Simulation summary

HSE06 ΔSCF on r²SCAN+rVV10 geometries gives a Si atom (in ClH2Si; bonded to 2 H and Cl, and to O of the surface) of the adsorbed product of the step O-SiMe3* + SiH2Cl2 → O-SiH2Cl* + SiMe3Cl (earlier: SiMe3(NMe2) binds at O-H and loses NMe2 as HNMe2) on (101)-oriented α-cristobalite SiO₂ with a single-silanol surface concentration of 4.9 × 10¹⁴ cm⁻² (coverage = 0.61/nm2) (remark: not checked against measurements; the product may have lower forms) a core-level Si 2p3/2 binding-energy shift (relative to Si bonded to 2 H and 2 Cl in gaseous SiH2Cl2) of -0.54 eV.